Formula; Symmetry; Functional; Result
Al-doped 4H-SiC (10^20.7 cm⁻³) grown at 1600 °C with an anion share of 1; -; VASP (PBEsol with hybrid band edges); "log₁₀ of the valence-band hole concentration in cm⁻³ 17.52; log10 of the compensating charge density in cm⁻³ 19.86; dopant supersaturation 0.697 eV"
YSCl; R3̄m, No. 166; r²SCAN; computed smallest direct band-gap energy E_g,dir 3.32 eV